Simulation summary

| formula | system | theory | remark | isotropic ¹¹⁵In HFCC [MHz] | ¹¹⁵In hyperfine coupling tensor principal component (smallest in magnitude) [MHz] | middle eigenvalue of the In-115 hyperfine matrix (ordered by magnitude) [MHz] | A_max(¹¹⁵In) (hyperfine principal value of largest magnitude) [MHz] |
|---|---|---|---|---|---|---|---|
| am-InGaZnO4 | In atom (neighbours O at 2.11, 2.15, 2.18, 2.26, 2.27 and 2.51 Å; nearest metal In at 3.16 Å; 5.72 Å from the defect) at an O vacancy holding one H (charge 0; as H on metal; the missing O was bonded to 1 Ga and 2 Zn; nearest metals Zn at 1.8 Å, Ga at 1.9 Å, Zn at 2.0 Å, Zn at 2.7 Å and Zn at 3.3 Å) | LAK on r²SCAN geometries | not checked against measurements; a learned potential made the glass; it may ionize in a larger cell; the isotropic part lacks core polarization; this form is never the stable one in HSE06 | 22.5 | 22.3 | 22.4 | 22.8 |